{"formula": "Ba5InGa2 intermetallic", "sg": "I4/mcm, tetragonal", "case": "neutral interstitial O, 32-atom host supercell", "xc": "r²SCAN", "maximum displacement of a host atom from its unrelaxed position [Å]": 0.539}
{"formula": "iridium fluoride IrF3", "sg": "R-3c, rhombohedral", "case": "(11-20) surface, 7.4 Å thick", "xc": "HSE", "surface energy per unit area [J m-2]": 1.31}
{"formula": "platinum aluminum oxide PtAlO4", "sg": "Pmmm, orthorhombic", "xc": "r2SCAN+SOC", "average DOS within approximately ±0.4 eV of the Fermi level [states/eV per atom]": 0.480}
{"formula": "Na2HOBr", "sg": "P2_1/m, monoclinic", "xc": "HSE", "shortest nearest-neighbor distance [Å]": 0.961}
{"formula": "Ga6Te5Se", "sg": "Cm", "case": "sheet, 2 layers", "xc": "DFT-LDA", "remark": "doubtful", "ionization potential [eV]": 5.13}
{"formula": "TaVRh6 intermetallic", "sg": "P4/mmm, tetragonal", "case": "neutral vacant vanadium site, 32-atom host supercell", "xc": "r²SCAN", "mean radial shift ⟨Δr⟩ of the defect's first neighbours (negative if inward) [Å]": 0.018, "maximum displacement of a host atom from its unrelaxed position [Å]": 0.044}
{"formula": "MgZrO3", "sg": "R-3", "case": "(0001) surface, 9.4 Å film", "xc": "r2SCAN+D3(BJ)-ATM", "electron affinity χ [eV]": 1.04}
{"formula": "Sc5Ag4In", "sg": "P4/mmm", "case": "neutral Ag vacancy (site 2 of 2), 40-atom cell", "xc": "r²SCAN", "mean radial shift ⟨Δr⟩ of the defect's first neighbours (negative if inward) [Å]": -0.083, "maximum displacement of a host atom from its unrelaxed position [Å]": 0.146}
{"formula": "Mg4Te3Se", "sg": "Pm-3m", "xc": "M06-SX", "calculated energy band gap [eV]": 1.30}
{"formula": "tantalum vanadium tungsten carbide Ta4V5WC5", "sg": "P3m1, trigonal", "case": "substitutional B impurity at the C site (site 1 of 5), doped with 5% boron", "xc": "r²SCAN", "a [Å]": 3.010, "cell length c [Å]": 23.42, "avg. dopant–NN distance (6 neighbors) [Å]": 2.114, "relative change in volume per atom [%]": 0.200}
{"formula": "(11-20) InAsF6 surface", "sg": "R-3, rhombohedral", "case": "7.6 Å thick", "xc": "HISS+SOC", "calculated energy band gap [eV]": 5.48}
{"formula": "barium rhodium gallium arsenide BaRh2GaAs", "sg": "I4mm, tetragonal", "case": "(100) surface, 8.4 Å thick", "xc": "r²SCAN", "workfunction [eV]": 3.81}